Calculated properties

Calculations on SrCuCrF6 in I4/mmm with r2SCAN+U yield a V/N of 14.5 A^3/atom.
With r2SCAN, we obtain for rhombohedral Co₂Ni₃In in R3m, no. 160 a V/N of 12.5 A^3/atom.
With AMSET (on r2SCAN's bands), we obtain for orthorhombic Cd₂BeO₃ in Cmc2₁, no. 36 a μ_n in the cell of 148.6 cm2/V·s and a hole mobility in the cell of 8.0 cm2/V·s.
With r2SCAN+rVV10, we obtain for tetragonal SrAg₂F₄ in I4/mmm, no. 139 a density ρ of 6.29 g cm⁻³ and an energy of cohesion of 4.16 eV/atom.
Calculations on monoclinic CuZnV₂O₆ in Cc, no. 9 with r2SCAN+U yield a density ρ of 4.48 g cm⁻³ and a ΔE vs. competing phases of 24 meV per atom.
Calculations on rhombohedral TiTa₂N₃ in R3̄m, no. 166 with r2SCAN yield a V/N of 10.2 A^3/atom.
Calculations on orthorhombic Ga₂Sn₂O₃ in Cmm2, no. 35 with r2SCAN+rVV10 yield a total magnetic moment per atom of 0.00 μ_B/atom.
With HSE06, we obtain for orthorhombic MgNiBO₄ in Pnma, no. 62 (remark: the magnetic order is undecided) a total magnetic moment per atom of 0.14 μ_B/atom.